DFT (r2SCAN) run on tetragonal barium molybdenum oxide Ba2MoO4 (space group #139) finished: shortest Mo–O distance = 2.01 Å, shortest Ba–O distance = 2.69 Å